Calculations on Li2PbMgP2O8 in P-3 (-0.8% uniaxial strain along [11-20]) with PBE yield a mean transverse strain ε_trans of 0.232 %.

With PBE, we obtain for TiS in P63/mmc ([0001] axis strained uniaxially by -0.5%) a mean transverse strain ε_trans of 0.170 %.

With PBE, we obtain for CuPt-type GaAs0.5Sb0.5 ([1-100] axis strained uniaxially by -3%) a mean transverse strain ε_trans of 0.734 %.

With PBEsol, we obtain for Fe2PtNi5 in P4/mmm ([001] axis strained uniaxially by +0.5%) a mean transverse strain ε_trans of -0.180 %.

Calculations on Sc4Mn7Al in P-3m1 ([11-20] axis strained uniaxially by -3%) with r2SCAN yield a mean transverse strain ε_trans of 1.108 %.

Calculations on NbWSe4 in P-6m2 (-3% uniaxial strain along [1-100]) with r2SCAN+rVV10 yield a mean transverse strain ε_trans of 0.687 %.

With PBEsol, we obtain for SnSSe in R3m ([1-100] axis strained uniaxially by -1.6%) a mean transverse strain ε_trans of 0.389 %.

With PBE, we obtain for Ta3NbC2N2 in P3m1 (+2% uniaxial strain along [0001]) a mean transverse strain ε_trans of -0.867 %.

With PBEsol, we obtain for ordered Mg0.1Cd0.1Zn0.8O in P3m1 ([1-100] axis strained uniaxially by -1%) a mean transverse strain ε_trans of 0.362 %.

Calculations on PtNi2TeO6 in R3 ([11-20] axis strained uniaxially by -2.4%) with PBE yield a mean transverse strain ε_trans of 1.005 %.

With PBEsol, we obtain for WMo2CrN4 in P3m1 ([0001] axis strained uniaxially by -3%) a mean transverse strain ε_trans of 0.837 %.

With PBEsol, we obtain for TlLuS2 in R-3m ([0001] axis strained uniaxially by -1%) a mean transverse strain ε_trans of 0.290 %.

Calculations on SrCaRu2O6 in I-42m (+1.5% uniaxial strain along [110]) with PBEsol yield a mean transverse strain ε_trans of -0.687 %.

With r2SCAN, we obtain for Bi5Sb3 in R3m ([11-20] axis strained uniaxially by -1.6%) a mean transverse strain ε_trans of 0.641 %.

Calculations on LaAlO3 in I4/mcm ([001] axis strained uniaxially by -3%) with PBE yield a mean transverse strain ε_trans of 0.903 %.

Calculations on Si2CGe in P3m1 ([1-100] axis strained uniaxially by +1.5%) with PBEsol yield a mean transverse strain ε_trans of -0.368 %.

With PBEsol, we obtain for NbMo3C2N2 in P3m1 ([11-20] axis strained uniaxially by -1.6%) a mean transverse strain ε_trans of 0.367 %.

Calculations on ZrNbCN in P4mm ([001] axis strained uniaxially by +1.5%) with PBE yield a mean transverse strain ε_trans of -0.237 %.

Calculations on BaAl4 in I4/mmm ([001] axis strained uniaxially by -1.5%) with r2SCAN yield a mean transverse strain ε_trans of 0.436 %.

With PBE, we obtain for VNbCB in R3m ([0001] axis strained uniaxially by +3%) a mean transverse strain ε_trans of -0.780 %.

With PBE+D3(BJ), we obtain for MoVS4 in P-6m2 (+1% uniaxial strain along [1-100]) a mean transverse strain ε_trans of -0.179 %.

Calculations on MnSnSe3 in R3 ([0001] axis strained uniaxially by +2%) with PBE yield a mean transverse strain ε_trans of -0.341 %.

Calculations on MoPb2 in P6422 ([1-100] axis strained uniaxially by -1.5%) with PBEsol yield a mean transverse strain ε_trans of 0.442 %.

Calculations on ordered In0.75Ga0.125Al0.125N in P3m1 ([0001] axis strained uniaxially by -3%) with PBEsol yield a mean transverse strain ε_trans of 0.846 %.

With PBEsol, we obtain for ordered Ge1.5Si1.5N4 in P-6 ([11-20] axis strained uniaxially by -1%) a mean transverse strain ε_trans of 0.281 %.

With PBE+D3(BJ), we obtain for NaInBr4 in P3m1 ([11-20] axis strained uniaxially by -0.5%) a mean transverse strain ε_trans of 0.182 %.

With PBE+D3(BJ), we obtain for 3R-InSe ([0001] axis strained uniaxially by +1%) a mean transverse strain ε_trans of -0.147 %.

With PBE, we obtain for YSc2InN4 in I4/mmm ([110] axis strained uniaxially by -4.5%) a mean transverse strain ε_trans of 1.040 %.

Calculations on ordered WS1.75Se0.25 in P3m1 ([1-100] axis strained uniaxially by +2.4%) with PBE+D3(BJ) yield a mean transverse strain ε_trans of -0.391 %.

With PBE, we obtain for ordered LiTa0.5Nb0.5O3 in R3 ([0001] axis strained uniaxially by -0.8%) a mean transverse strain ε_trans of 0.213 %.

Calculations on In2GaP3 in P3m1 (+1.5% uniaxial strain along [0001]) with PBEsol yield a mean transverse strain ε_trans of -0.338 %.

Calculations on tetragonal BaFe2As2 in I4/mmm ([110] axis strained uniaxially by +1%) with PBE (remark: doubtful) yield a mean transverse strain ε_trans of -0.307 %.